First-principles data

MgAl2TiO6 (R3)
functional: AM05
calculated band gap: 3.48 eV

SrCuPb (P63/mmc, hexagonal)
functional: hybrid DFT (HSE06)
remark: doubtful: it relaxed to a cell whose proportions differ from the given one's by over 8%
energy of formation: -0.32 eV/atom

Zr5MoN6 (P-3m1, trigonal)
functional: PET-OMAD-S (machine-learned potential)
bulk modulus: 255 GPa

Ba2Sn3PbO6 (P1, triclinic)
functional: DFT (PBEsol)
transverse speed of sound in a polycrystal: 1.695 km/s
elastic Debye temperature: 205.5 K

Zn2Hg2SeS2Te (Pm)
functional: DFT (r2SCAN)
highest zone-centre vibration of the computed cell: 287.9 cm⁻¹

Be4Si3CN8 (C2), -2.4% uniaxial strain along [001]
functional: DFT (r2SCAN)
remark: without LO-TO splitting
top optical phonon: 1073 cm-1

Sr2HfZr2O8 (C2/m, monoclinic)
functional: DFT (r2SCAN)
mean electron mass: 1.52 m_e

TlIn4I2Br3 (Imm2, orthorhombic)
functional: DFT (r2SCAN)
energy of formation: -0.77 eV/atom

Rb2PtH4 (I4/mmm, tetragonal), lattice parameters set to K2PtH4 values
functional: DD-PBE0
calculated band gap: 5.08 eV

TaGaSeCl4 (C2, monoclinic)
functional: hybrid DFT (HSE06)
calculated band gap: 2.49 eV

RaZrO3 (Pm-3m, cubic)
functional: DFT (PBEsol)
volume: 15.0 Å³/atom

Cd3Se2Te (P3m1, trigonal), under biaxial strain of +3% in the (0001) plane
functional: hybrid DFT (HSE06)
volume: 32.1 Å³/atom

Fe3CuNi2Ge2 (Fmmm)
functional: hybrid DFT (HSE06)
density of states within about 0.2 eV of the Fermi level: 0.377 states/eV per atom
spin polarisation near the Fermi level: -26.65 %
largest spin moment on one atom: 3.231 μB

Ag4TiTe4 (I-42m), -3% biaxial strain in the (110) plane
functional: DFT (r2SCAN)
lattice constant a: 6.455 Å
lattice constant c: 12.33 Å
density: 6.408 g/cm³
mean distance to the nearest neighbour: 2.700 Å
shortest distance from Te to its first shell of neighbours: 2.656 Å
longest distance from Te to its first shell of neighbours: 2.845 Å

In3GaAlP5 (R3m, rhombohedral)
functional: DFT (PBEsol)
calculated smallest direct gap: 0.704 eV

Sc4SbTe4 (C2/m, monoclinic)
functional: HSE03
density of states within about 0.2 eV of the Fermi level: 0.291 states/eV per atom